DFT results

Task: estimate the DFT-r2SCAN result for Zr substituting for Hf (site 1 of 3) in HfTaC2 in P3m1 (1 in 9).
Answer: length of lattice vector a 3.216 angstrom, cell parameter along the c axis 15.77 angstrom, mean distance between the dopant and its 6 nearest neighbours 2.317 angstrom and relative variation of the volume per atom 0.274 %

Task: estimate the DFT (LDA) result for the (100) surface plane of CeTiGe in P4/nmm, no. 129 (10.0 Å thick layer) (remark: doubtful: it includes the strain energy of another functional's geometry).
Answer: surface energy per unit area 1.69 J m⁻²

Q: What does DFT-HSE06 give for the (001) surface of V4Al5 in I4/mmm (5.3 Å film)?
A: The theoretical E_gap is 0.00 eV.

Task: estimate the DFT-r2SCAN result for the (110) surface of AmP in Fm-3m (11.9 Å film).
Answer: net magnetic moment μ 3.00 Bohr magnetons per atom